First-principles data

potassium zinc arsenide (KZnAs) [P63/mmc, #194], neutral As antisite on the Zn site (As_Zn), 24-atom simulation cell; DFT (PBEsol); average nearest-neighbor outward relaxation at the defect site: 0.140 angstrom; displacement d_max of the most displaced host atom: 0.140 angstrom
Ta3AlC2 MAX phase, neutral C antisite on the Al site (C_Al), 48-atom simulation cell; r2SCAN meta-GGA; average nearest-neighbor outward relaxation at the defect site: -0.057 angstrom; displacement d_max of the most displaced host atom: 0.122 angstrom
CoNiSi4 [P-1], neutral Ni vacancy, 36-atom cell; DFT (PBEsol); average nearest-neighbor outward relaxation at the defect site: -0.090 angstrom; displacement d_max of the most displaced host atom: 0.123 angstrom
magnesium lead oxide (MgPbO2) [P4/nmm, #129], neutral Mg antisite on the Pb site (Mg_Pb), 32-atom simulation cell; DFT (PBEsol); average nearest-neighbor outward relaxation at the defect site: -0.011 angstrom; displacement d_max of the most displaced host atom: 0.095 angstrom
magnesium tin nitride (MgSnN2) [P-6m2, #187], neutral vacancy on the Sn sublattice (V_Sn), 32-atom simulation cell; DFT (PBE); average nearest-neighbor outward relaxation at the defect site: 0.108 angstrom; displacement d_max of the most displaced host atom: 0.154 angstrom
face-centered cubic silver, neutral vacancy (V_Ag), 27-atom simulation cell; DFT (PBE); average nearest-neighbor outward relaxation at the defect site: -0.033 angstrom; displacement d_max of the most displaced host atom: 0.033 angstrom
tantalum niobium oxide (TaNbO5) [P2/m, #10], neutral vacancy on the Ta sublattice (V_Ta), 28-atom simulation cell; DFT (PBEsol); average nearest-neighbor outward relaxation at the defect site: 0.144 angstrom; displacement d_max of the most displaced host atom: 0.635 angstrom
ferroelectric lithium tantalate [R3c, #161], neutral vacancy on the O sublattice (V_O), 40-atom simulation cell; DFT (PBEsol); average nearest-neighbor outward relaxation at the defect site: 0.022 angstrom; displacement d_max of the most displaced host atom: 0.114 angstrom
FeSi-type chromium monosilicide, neutral Si antisite on the Cr site (Si_Cr), 32-atom simulation cell; DFT (PBEsol); average nearest-neighbor outward relaxation at the defect site: 0.034 angstrom; displacement d_max of the most displaced host atom: 0.156 angstrom
wurtzite CdTe [P63mc], neutral Cd-on-Te antisite, 36-atom cell; r2SCAN meta-GGA; average nearest-neighbor outward relaxation at the defect site: 0.065 angstrom; displacement d_max of the most displaced host atom: 0.392 angstrom
cobalt nickel silicide (Co3NiSi8) [Cmmm, #65], neutral Ni antisite on the Co site (Ni_Co) (site 2 of 2), 24-atom simulation cell; DFT (PBEsol); average nearest-neighbor outward relaxation at the defect site: 0.025 angstrom; displacement d_max of the most displaced host atom: 0.026 angstrom
Fe2Pt3Ni3 [P-4m2], neutral Fe vacancy (next to 4 Ni and 8 Pt), 32-atom cell; DFT (PBE); average nearest-neighbor outward relaxation at the defect site: -0.009 angstrom; displacement d_max of the most displaced host atom: 0.033 angstrom